Calculations on PtPbBiO6 (P312) (+2.4% biaxial strain in the (0001) plane, other dimensions held) with r2SCAN meta-GGA yield an average nearest-neighbour interatomic distance of 2.069 Å, a distance from oxygen to the closest atom in its first coordination shell of 2.000 Å and a longest O–X distance (X = first-shell neighbor) of 2.170 Å.